When the GaAs/InxGa1−xAs (x = 0.375) heterojunction, strained to GaAs (001) is calculated with HSE06 with spin–orbit coupling, the conduction-band offset (In0.375Ga0.625As minus GaAs) is -0.329 eV, the valence-band offset (GaAs minus In0.375Ga0.625As) is -0.152 eV, the computed band gap Eg of GaAs is 1.304 eV and the computed band gap Eg of In0.375Ga0.625As is 0.823 eV.

We ran r2SCAN+rVV10 on tetragonal PrOCl (001) grown on tetragonal Ca2ZnN2 (001) and found that its ideal work of separation (W_sep) is 0.31 J/m2, its smallest cross-interface atomic separation is 3.07 angstrom and its potential step due to the interface dipole is 0.37 eV.

When the Ti2N/ZnO (000-1) interface is calculated with DFT-r2SCAN, the specific interface energy γi is -2.57 J/m2.

When P6/mmm TaB2(10-11) on Cmc21 Mg2PN3(100) is calculated with r2SCAN+rVV10 (remark: this method failed a lab check: work of separation), the ideal work of separation (W_sep) is 1.07 J/m2.

We ran r2SCAN+rVV10 with HSE06 band edges on I4/mmm NbGa3(001) on I4/mmm Ba3In2O6(001) (remark: this method failed a lab check: a barrier's change between two metals on one substrate) and found that its electron Schottky barrier is -0.45 eV and its hole Schottky barrier is 2.57 eV.

When Ge/In0.5625Ga0.4375P0.875Sb0.125 on GaAs(110) is calculated with HSE06 with spin–orbit coupling (remark: this method failed a lab check: barrier for electrons), the conduction-band offset (In0.5625Ga0.4375P0.875Sb0.125 minus Ge) is 0.141 eV.

We ran DFT-r2SCAN on the ZrGe2/c-BN (001) interface and found that its specific interface energy γi is 2.69 J/m2.

We ran r2SCAN+rVV10 on tetragonal NbRu (110) grown on tetragonal SrAu2O4 (112) and found that its smallest cross-interface atomic separation is 1.87 angstrom and its potential step due to the interface dipole is -1.35 eV.

We ran r2SCAN+rVV10 on TiAl3-type NbGa3 (001) grown on NaCl-type ThP (100) and found that its ideal work of separation (W_sep) is 1.71 J/m2, its smallest cross-interface atomic separation is 2.71 angstrom and its Φ(NbGa3) − Φ(ThP) is 1.46 eV.

We ran r2SCAN+rVV10 with HSE06 band edges on Fm-3m CaSe(100) on P63/mmc WS2(0001) and found that its valence-band offset (CaSe minus WS2) is 0.37 eV and its conduction-band offset (CaSe minus WS2) is 1.71 eV.

When Pt3Sn (111) on OsB2 (210) is calculated with r2SCAN+rVV10, the separation work is 3.18 J/m2, the adhesion energy Wad (capped at twice the metal's surface energy) is 3.18 J/m2 and the interlayer distance at the interface is 1.30 angstrom.

We ran r2SCAN+rVV10 with HSE06 band edges on Fm-3m PrH2(111) on Pnma SrY2O4(001) (remark: this method failed a lab check: a barrier's change between two metals on one substrate; 4f levels left out) and found that its electron Schottky barrier is 0.68 eV and its hole Schottky barrier is 4.62 eV.